According to r²SCAN shifted to the HSE06 gap, WO₃ (tungsten trioxide) (#62) has a refractive index at 589 nm (along a) of 2.95, a refractive index at 589 nm (along b) of 2.92 and a refractive index at 589 nm (along c) of 2.91. In the lab, WO3 (P21/c) shows a refractive index of 2.5 (single crystal, 298 K, mean of principal indices, modified Chaulnes method) and a refractive index of 2.3.
According to r²SCAN+rVV10 shifted to the HSE06 gap, Ba(H₂PO₂)₂ (barium hypophosphite) (#68) has a refractive index at 589 nm (along a) of 1.66, a refractive index at 589 nm (along b) of 1.65 and a refractive index at 589 nm (along c) of 1.65.
According to r²SCAN shifted to the HSE06 gap, Na2UO4 (Cmmm) has a refractive index at 589 nm (along a) of 1.66, a refractive index at 589 nm (along b) of 1.84 and a refractive index at 589 nm (along c) of 1.94.
According to r²SCAN+U shifted to the HSE06 gap, MnAlSiO₅ (#58) has a refractive index at 589 nm (along a) of 1.70, a refractive index at 589 nm (along b) of 1.78 and a refractive index at 589 nm (along c) of 1.83.